Calculated properties

We ran r2SCAN+rVV10 on MoO2Cl2 adsorbed on a full inhibitor layer of (diethylamino)trimethylsilane (bound by SiMe3(NEt2) + H* → SiC3H9* + C4H11N; 2.8 per nm²) on amorphous SiO2 with 4.1 OH per nm² (1.45 nm² cell) (remark: one patch of a glass that a learned potential made; the slab has a lower form) and found that its shortest distance from the molecule's Mo to an inhibitor's H is 2.97 Å, its z(Mo, precursor) − z(top heavy atom, undisturbed layer) is 0.5 Å and its net Bader charge on the adsorbed molecule is -0.01 e.